formula  symmetry  case  functional  remark  σ_n (direct multiphonon, 300 K, q = +1) [cm²]
indium gallium zinc oxide  P2/m  F_i-F_O, with its cations ordered, on the O site with 2 Ga + 2 Zn neighbours at a mean 1.99 Å, net spin 1 μB at charge +1 and 0 μB at charge 0  HISS + one-dimensional multiphonon theory with HSE06 coupling  other routes probably dominate; such values missed their lab check badly, and real capture can be far faster  2.1e-18